1. Ru(chd) adsorbed on Ru(0001) precovered with 7.5 CO per nm², 1.59 nm² cell, chd: 1,3-cyclohexadiene: r2SCAN+rVV10//rev-vdW-DF2 (remark: the same calculation in rev-vdW-DF2 missed its lab check on clean surfaces; the clean surface's cell may differ in width) coverage-induced change in adsorption energy from the clean surface (positive if weaker) 0.24 eV
2. CH3CH2I adsorbed on Ir(111) precovered with 1.9 hfac per nm², 1.61 nm² cell, hfac: hexafluoroacetylacetonate: rev-vdW-DF2 (remark: this method missed its lab check on clean surfaces; the clean surface's cell may differ in width) coverage-induced change in adsorption energy from the clean surface (positive if weaker) -0.07 eV
3. MoCl$_4$ on H-precovered Mo(110) (5.3 H/nm²), simulation cell of 1.12 nm² in the surface plane: r2SCAN+rVV10//rev-vdW-DF2 (remark: the same calculation in rev-vdW-DF2 missed its lab check on clean surfaces; it may split as it lands; an adsorbed state may be short-lived) coverage-induced change in adsorption energy from the clean surface (positive if weaker) 0.04 eV
4. HCO on CO-precovered Rh(111) (6.0 CO/nm²), simulation cell of 1.01 nm² in the surface plane: rev-vdW-DF2 (remark: this method missed its lab check on clean surfaces; an adsorbed state may be short-lived) coverage-induced change in adsorption energy from the clean surface (positive if weaker) -0.01 eV
5. SiHCl2 adsorbed on Si-terminated CoSi2(111) precovered with 6.3 CH2CHCH2 per nm², 1.12 nm² cell: r2SCAN+rVV10//rev-vdW-DF2 (remark: the same calculation in rev-vdW-DF2 missed its lab check on clean surfaces; the surface itself rearranges; an adsorbed state may be short-lived; the search may have missed a lower arrangement of the layer; it binds differently on the clean surface) coverage-induced change in adsorption energy from the clean surface (positive if weaker) 2.33 eV
6. Cu(dmap)2 adsorbed on Al-terminated θ-CuAl2(001) precovered with 5.5 CH3 per nm², 1.83 nm² cell, dmap: 1-dimethylamino-2-propoxide: RPBE//rev-vdW-DF2 (remark: the same calculation in rev-vdW-DF2 missed its lab check on clean surfaces; the surface itself rearranges; the layer rearranges into a higher form than its reference, and a lower one may exist; it binds differently on the clean surface) coverage-induced change in adsorption energy from the clean surface (positive if weaker) 2.16 eV
7. Ni(cyclo[CCHCHCHCH])(CH2CHCH2) adsorbed on Al/Ni-terminated NiAl(110) precovered with 0.6 Ni(Cp) per nm², simulation cell of 1.64 nm² in the surface plane: r2SCAN+rVV10//rev-vdW-DF2 (remark: the same calculation in rev-vdW-DF2 missed its lab check on clean surfaces; the clean surface's cell may differ in width) coverage-induced change in adsorption energy from the clean surface (positive if weaker) -0.02 eV
8. MoCl$_5$ on Si-terminated tetragonal MoSi$_2$(112) with 7.3 preadsorbed H atoms per nm², simulation cell of 1.24 nm² in the surface plane: rev-vdW-DF2 (remark: this method missed its lab check on clean surfaces; the layer rearranges into a higher form than its reference, and a lower one may exist; it may split as it lands; an adsorbed state may be short-lived; it binds differently on the clean surface) coverage-induced change in adsorption energy from the clean surface (positive if weaker) 1.09 eV
9. Co(Me-amd)2 adsorbed on Co/Si-terminated CoSi(100) precovered with 6.4 Cl per nm², 1.56 nm² cell, Me-amd: N,N'-dimethylacetamidinate: optB88-vdW//rev-vdW-DF2 (remark: the same calculation in rev-vdW-DF2 missed its lab check on clean surfaces; it binds differently on the clean surface) coverage-induced change in adsorption energy from the clean surface (positive if weaker) 2.25 eV